{"formula": "LaEu2Pd4As4", "sg": "Pmmm", "xc": "r²SCAN", "remark": "the magnetic order is undecided", "net moment [μB per atom]": 1.25}
{"formula": "PdCuAuZn", "sg": "P4/nmm", "xc": "r²SCAN", "net moment [μB per atom]": 0.00}
{"formula": "Li2CuF4", "sg": "P21/c", "xc": "r²SCAN", "remark": "the magnetic order is undecided", "net moment [μB per atom]": 0.00}
{"formula": "rhombohedral FeF3", "sg": "R-3c", "xc": "HSE06", "net moment [μB per atom]": 0.00}
{"formula": "Si", "sg": "P6222", "xc": "r²SCAN", "net moment [μB per atom]": 0.00}
{"formula": "Cu5Co3O8", "sg": "R-3m", "xc": "r²SCAN", "net moment [μB per atom]": 0.00}
{"formula": "BiO2", "sg": "C2/c", "xc": "PBE", "net moment [μB per atom]": 0.00}
{"formula": "NaBaBi", "sg": "F-43m", "xc": "r²SCAN", "net moment [μB per atom]": 0.00}
{"formula": "ScMn2Sn", "sg": "Fm-3m", "xc": "r²SCAN", "net moment [μB per atom]": 0.00}
{"formula": "LuBiF6", "sg": "Pmn21", "xc": "r²SCAN", "net moment [μB per atom]": 0.00}
{"formula": "PaBeGe", "sg": "P63/mmc", "xc": "r²SCAN", "remark": "the magnetic order is undecided", "net moment [μB per atom]": 0.25}
{"formula": "Ba2Sc2O5", "sg": "Ima2", "xc": "r²SCAN", "net moment [μB per atom]": 0.00}
{"formula": "K2V2O5", "sg": "P4/mmm", "xc": "r2SCAN+U", "remark": "the magnetic order is undecided", "net moment [μB per atom]": 0.22}
{"formula": "Fe2Rh3O8", "sg": "C2/m", "xc": "r2SCAN+U", "net moment [μB per atom]": 0.00}
{"formula": "TiNb2GaC2", "sg": "P63/mmc", "xc": "r²SCAN", "net moment [μB per atom]": 0.00}
{"formula": "Tl3GaF6", "sg": "P21/c", "xc": "r2SCAN+rVV10", "net moment [μB per atom]": 0.00}
{"formula": "Na3AcCl6", "sg": "P21/c", "xc": "HSE06", "net moment [μB per atom]": 0.00}
{"formula": "TmAgF4", "sg": "Pmn21", "xc": "r²SCAN", "remark": "4f moments left out", "net moment [μB per atom]": 0.00}
{"formula": "SrSO4", "sg": "I41/amd", "xc": "PBE", "net moment [μB per atom]": 0.00}
{"formula": "NaCa2Pd3As3", "sg": "P-6m2", "xc": "r²SCAN", "net moment [μB per atom]": 0.00}
{"formula": "V2FeNiP2", "sg": "Pmc21", "xc": "r²SCAN", "net moment [μB per atom]": 0.00}
{"formula": "LiMnF4", "sg": "P21/c", "xc": "PBE", "net moment [μB per atom]": 0.67}
{"formula": "Lu4Pt3Ge2", "sg": "P-62m", "xc": "PBE", "net moment [μB per atom]": 0.00}
{"formula": "AgVF7", "sg": "P21", "xc": "r2SCAN+U", "net moment [μB per atom]": 0.00}
{"formula": "Cs2ScAgC6", "sg": "Amm2", "xc": "PBEsol", "net moment [μB per atom]": 0.00}
{"formula": "LuSc2Ni4Sb3", "sg": "P3m1", "xc": "PBE", "net moment [μB per atom]": 0.00}
{"formula": "LaSeF", "sg": "P63/mmc", "xc": "r2SCAN+D4", "net moment [μB per atom]": 0.00}
{"formula": "RbWMo2S3", "sg": "Pm", "xc": "r2SCAN+rVV10", "net moment [μB per atom]": 0.00}
{"formula": "Ba2ScHO3", "sg": "I4mm", "xc": "r²SCAN", "net moment [μB per atom]": 0.00}
{"formula": "hexagonal LaBr3", "xc": "r²SCAN", "net moment [μB per atom]": 0.00}
{"formula": "CoBeP", "sg": "Pnma", "xc": "r²SCAN", "net moment [μB per atom]": 0.00}
{"formula": "CsCuCl2", "sg": "P-6m2", "xc": "PBE", "net moment [μB per atom]": 0.00}